Computed values

step in which adsorbed TiNI3 and adsorbed H react to give adsorbed TiNI2 and adsorbed HI on N/Ti-terminated TiN(100)
functional: RPBE//rev-vdW-DF2
remark: this method puts whole depositions too far uphill
ΔrE for separately adsorbed species: 1.10 eV

bare W(110) surface, reaction Zr(NMe2)4 → Zr(NMe2)3* + NMe2* (Zr(NMe2)4 = tetrakis(dimethylamido)zirconium), 1.13 nm² of surface per supercell
functional: r2SCAN+rVV10
remark: crowded by its periodic images
Bader partial charge on the reacting Zr atom in the transition-state structure: 1.94 e
Bader partial charge on the reacting N atom in the transition-state structure: -1.17 e

one H2 molecule on free-standing monolayer h-BN with a triangular nine-atom hole (six B and three N) whose 9 rim atoms each carry one H, in its physisorption well
functional: r2SCAN+rVV10
center-of-mass distance from the midplane of the sheet: 1.43 Å
lateral dist. from CoM to defect center: 1.26 Å
acute angle between the molecule's axis and the sheet's normal: 53 degrees
net charge of the molecule from Bader analysis: 0.00 e
d_min(H_mol–N_sheet): 2.84 Å
shortest distance from the molecule's H to the sheet's H: 2.61 Å

geminal-silanol-terminated α-quartz SiO2(0001) (9.7 OH nm⁻²), etch step (*O)SiF3 + HCl(g) + H2O(g) → *OH + H2O(g) + SiClF3(g) (HCl breaking the last Si-O back bond, with H2O as the proton's relay; once the site has reacted with 1 HF), simulation box with 1.44 nm² in-plane area
functional: transition-state theory on rev-vdW-DF2//r2SCAN+rVV10
remark: r2SCAN+rVV10 missed its lab check on barriers; a proton is already shared or passed in the adsorbed state; the products lie above the transition state
log₁₀[k(25 °C)/s⁻¹] for reaction from the adsorbed complex: -11.0
log₁₀[k(250 °C)/s⁻¹] for reaction from the adsorbed complex: -1.5
log₁₀[k(600 °C)/s⁻¹] for reaction from the adsorbed complex: 3.6

unimolecular gas-phase decomposition of ZnCl2(AsH3) to ZnCl2 + AsH3
functional: PBE0-D3(BJ)//ωB97X-D3(BJ)
remark: not checked against measurements
0 K bond dissociation energy: 0.35 eV

B-doped layered hexagonal Al0.75Sc0.25N (2.08% of cation sites, layers held flat), zero external stress, random alloy modelled by one Al35Sc12BN48 SQS
functional: HSE06 on r2SCAN+rVV10 geometries
remark: not checked against measurements
energy relative to the wurtzite phase: 116.2 meV per formula unit

bare Ru(0001) surface, 1,2-ethanedithiol adsorbed, 1.01 nm² of surface per supercell
functional: r2SCAN+rVV10
non-dissociative adsorption energy (negative if bound): -2.97 eV

Si, In–F defect pair (In_Si–F_i), charge 0, atom: F with 1 Si at 1.65 Å and 1 In at 2.16 Å, part of the defect
functional: PBEsol ΔSCF on r2SCAN geometries
remark: such values missed their lab check, which had only other elements; one k-point can split like atoms by about 0.3 eV
F 1s XPS chemical shift vs. interstitial F (q = +1): -1.63 eV

gas-phase dissociation PMe2(NHMe)⁺ → PMe(NHMe)⁺ + CH3
functional: ωB97M-V//ωB97X-D3(BJ)
remark: not checked against measurements
energy change on dissociation at 0 K: 1.97 eV

Bi2Se3 monolayer on a polar α-In2Se3 monolayer, 1×1 Bi2Se3 on the octahedral side of a 1×1 polar layer, the latter strained to match with its dipole pointing away from the interface
functional: r2SCAN+rVV10
remark: not checked against measurements
energy of the top of the valence band measured from the vacuum level on the upper side, at 0.19 of the distance from Γ to K: -6.177 eV
fraction of the VBM probability density in layer 1 from the bottom: 18 %
fraction of the VBM probability density in layer 2 from the bottom: 82 %
EC(Γ) − E_vac,top: -5.533 eV
proportion of the conduction-band-edge state localised in layer 1 from the bottom: 89 %
proportion of the conduction-band-edge state localised in layer 2 from the bottom: 11 %

N substituting for one Ni atom 4.0 Å beneath the (111) surface of ferromagnetic Ni, N displaced from the lattice site after relaxation
functional: rev-vdW-DF2
vertical offset of N above the highest atoms of the clean substrate: -4.96 Å
off-site displacement of N: 1.71 Å
distance from the nitrogen atom to its nearest nickel neighbor: 1.81 Å
net Bader charge of N: -0.88 e
change in the slab's magnetic moment: -2.7 μB
maximum host-atom displacement: 0.10 Å

isolated Mo atom on substrate-free 1H-MoSe2 single layer with two side-by-side through-thickness Se divacancies, at the relaxed adatom position
functional: r2SCAN+rVV10
remark: this method missed its lab check
perpendicular distance from the mid-plane of the sheet: 1.54 Å

polar orthorhombic (Pca21) Hf0.5Zr0.5O2 with Ba on 3.12% of the cation sites and compensating vacancies on 1.56% of the O sites, unstressed, one Zr16Hf15BaO63 SQS, uniform polarization inversion, SA-type oxygen displacement across the cation planes, Pbcm structure on the path
functional: r2SCAN
remark: not checked against measurements
polarization reversal barrier: 153.6 meV per formula unit
E_reversed − E_initial (dopants fixed in place): 0.8 meV per formula unit
spontaneous polarisation along c, taken as half the switched charge: 65.4 μC/cm2

Si(OEt)4 adsorbed on amorphous Al2O3 with 7.2 F per nm², coverage 0.45 × 10¹⁴ cm⁻², molecular state
functional: r2SCAN+rVV10
remark: one small patch, and a learned potential made the glass; the surface is metastable, as it has a lower form
deformation energy of the surface: 0.96 eV
deformation energy of the adsorbate: 0.40 eV
E_int between the deformed adsorbate and surface: -3.61 eV
ΔEc,nl on adsorption (nonlocal dispersion term): -0.67 eV

reaction Mo((CH3)3CN)2(N(CH3)2)2* → Mo((CH3)3CN)2(N(CH3)2)* + N(CH3)2* on Mo(110) precovered with 3.4 N(CH3)2 per nm², slab area 1.75 × 10⁻¹⁴ cm² per cell
functional: rev-vdW-DF2
remark: this method missed its lab check on clean surfaces' barriers; it binds differently on the clean surface
transition-state energy relative to that on the clean surface, both referenced to the gas phase: 4.27 eV

gaseous AsS⁻, triplet, anion of: arsenic monosulfide
functional: PBE0-D3(BJ)//ωB97X-D3(BJ)
remark: the singlet is spin-contaminated, so the true gap is probably about twice this
E(singlet) − E(triplet): 0.22 eV

SiC (space group F-43m), in shear on (111) along [1-10], other stresses relaxed
functional: PBEsol
true shear stress at a shear strain of 1.4%: 2.10 GPa
true shear stress at a shear strain of 3.5%: 5.22 GPa
true shear stress at a shear strain of 7%: 10.2 GPa
true shear stress at a shear strain of 10.5%: 14.8 GPa
true shear stress at a shear strain of 14%: 18.8 GPa
true shear stress at a shear strain of 17.5%: 22.2 GPa

gas-phase electron-impact dissociative ionization e + LuI2 → LuI⁺ + I + 2e
functional: PBE0-D3(BJ)//ωB97X-D3(BJ)
remark: not checked against measurements
thermochemical threshold at 0 K: 10.04 eV

a stack of monoclinic HfO2(001) between TiN(111) electrodes, interface 1
functional: LAK
remark: one small model of the interface; the same calculation in HSE06 failed its lab check
metal–dielectric conduction band offset (CBO) relative to EF: 0.58 eV

amorphous In2O3, H atom (of a hydroxyl; nearest O at 1.004 and 1.56 Å; its O has In at 2.19 Å (which has 5 O), In at 2.24 Å (7 O), In at 2.28 Å (6 O)) at interstitial H (charge -1; as a hydroxyl; nearest metals In at 2.4 Å, In at 2.5 Å, In at 2.6 Å, In at 2.8 Å and In at 3.1 Å)
functional: LAK on r2SCAN geometries
remark: such values missed their lab check, which had only other elements; a learned potential made the glass; the structure isn't a minimum in HSE06; metals trap two of the electrons, and in HSE06 such forms are almost never as stable as charge +1; includes a lasting rearrangement of the glass
²H quadrupolar coupling constant (C_Q): 0.179 MHz
asymmetry ηQ of the quadrupole coupling tensor: 0.11

gaseous AlH3(py), py: pyridine
functional: PBE0-D3(BJ)
interatomic distance between the central aluminum atom and the hydrogen atom of the ligand: 1.602 Å
interatomic distance between the central aluminum atom and the nitrogen atom of the ligand: 2.032 Å
IAO atomic charge at the Al center: 0.52 e
Bader partial charge on the Al centre: 2.28 e

180° domain wall on the (21-30) plane in wurtzite BeO, IDB*-type boundary kinked every 2½ cells, advancing by displacement of its kinks, biaxially strained by -2% in the plane normal to the polar axis
functional: PBEsol
remark: not checked against measurements
wall energy: 276.1 mJ/m²
activation energy per unit area for moving the entire domain wall one step: 211.4 mJ/m²
domain-to-domain polarization change, ΔP: 260.5 μC/cm2

a-InGaZnO (In:Ga:Zn = 1:3:2), O atom (bonded to 1 In and 2 Ga; 2.45 Å from the defect) at an O vacancy (charge +2; the missing O was bonded to 2 In and 1 Ga; nearest metals Ga at 2.0 Å, Ga at 2.4 Å, In at 2.4 Å, In at 3.0 Å and Ga at 3.0 Å)
functional: r2SCAN
remark: such values missed their lab check; a learned potential made the glass; includes a lasting rearrangement of the glass
¹⁷O C_Q: 5.45 MHz
asymmetry ηQ of the quadrupole coupling tensor: 0.32

Mg/Zr co-substituted wurtzite AlN with cation-site fractions of 16.7% Mg and 16.7% Zr, (0001) film, equibiaxial strain +1%, one SQS realization (Al32Mg8Zr8N48), single polarization domain
functional: r2SCAN
remark: not checked against measurements
piezoelectric stress coefficient e33: 2.61 C m⁻²
piezoelectric stress coefficient e31: -0.63 C m⁻²
piezoelectric stress coefficient e15: -0.22 C m⁻²
piezoelectric modulus e31,f of a laterally clamped film: -2.09 C m⁻²

Rh(PF3)3 adsorbed on RhSi(011) (MnP type, b < a < c setting) with Si termination
functional: rev-vdW-DF2
remark: this method missed its lab check
E_f (vs. Rh(s), HF(g), PH3(g), H2(g)): -7.90 eV

AlN in the flat-layer P6_3/mmc-type hexagonal structure (planarity imposed), with Ca on 8.33% and Si on 8.33% of cation sites, film constrained in plane to the (0001) net of the wurtzite phase, equibiaxial strain +2%, alloy modeled by one Al40Ca4Si4N48 SQS
functional: r2SCAN+rVV10
ECN(N): 3.7
average bond distance of N to its bonded neighbors: 1.872 Å

CH3CH(CH3)NCHCH3 on the Si-terminated (111) surface of CoSi2
functional: r2SCAN+rVV10//rev-vdW-DF2
remark: the same calculation in rev-vdW-DF2 missed its lab check
adsorption energy (negative values indicate binding): -1.50 eV
formation energy E_f with respect to gaseous CH4, NH3 and H2: 3.62 eV

a-InGaZnO (In:Ga:Zn = 3:1:1), O atom (bonded to 2 In, 1 Ga and 1 Zn; 3.96 Å from the defect) at interstitial H (charge -1; as a hydroxyl; nearest metals In at 2.4 Å, In at 2.5 Å, In at 2.9 Å, Ga at 2.9 Å and Ga at 3.3 Å)
functional: LAK on r2SCAN geometries
remark: such values missed their lab check; a learned potential made the glass; metals trap two of the electrons, and in HSE06 such forms are almost never as stable as charge +1; the sign means little, as η is near 1
¹⁷O C_Q: -1.09 MHz

amorphous Ga2O3, O atom (neighbours Ga at 1.77 Å (which has 4 O), Ga at 1.78 Å (3 O); 3.28 Å from the defect) at an O vacancy (charge +1; the missing O was bonded to 4 Ga; nearest metals Ga at 1.7 Å, Ga at 2.1 Å, Ga at 2.2 Å, Ga at 2.3 Å and Ga at 3.3 Å)
functional: HSE06 on r2SCAN geometries
remark: a learned potential made the glass; this form is never the stable one in HSE06
s-projected atomic spin population (PAW sphere): 0.003 electrons
p-orbital spin population in the atom's PAW sphere: 0.046 electrons

freestanding (110)-oriented tetragonal ZrO2 (P42/nmc) thin film with a thickness of 6 cation layers, indexed in a 3.6 × 3.6 × 5.2 Å basis, double-sided HCl adsorption, 1 per side per 26 Å² cell
functional: r2SCAN+rVV10
remark: not checked against measurements; the film left that phase as it relaxed, and what it became depends on the search
bond length averaged over cation layer 1 as counted from each of the two surfaces: 2.155 Å
bond length averaged over cation layer 2 as counted from each of the two surfaces: 2.129 Å
bond length averaged over cation layer 3 as counted from each of the two surfaces: 2.134 Å

gas-phase dissociative electron attachment e⁻ + ZrEtCl → ZrEt + Cl⁻
functional: CCSD(T)//ωB97X-D3(BJ)
remark: not checked against measurements; a ground state's spin is unsure
thermochemical threshold at 0 K: 1.65 eV

Ti-doped t-Hf0.5Zr0.5O2 (P42/nmc, 18.8% Ti on cation sites), zero external stress, random alloy modelled by one Hf13Zr13Ti6O64 SQS
functional: PBEsol
remark: not checked against measurements; the tetragonal cell is distorted, and is tetragonal only on average; the cell is held, and may deform if free
mean electronic dielectric constant: 5.60